Simulation summary

formula  system  method  length of the new Zr-O bond in the product [Å]
hydroxylated (101) surface of α-cristobalite SiO2, 4.9 OH nm⁻², all single silanols  reaction O-H* + ZrCp(NMe2)3 → O-Zr(C5H5)(NMe2)2* + HNMe2 (first ligand exchange), slab model with a 1.63 nm² lateral cell  r2SCAN+rVV10  2.03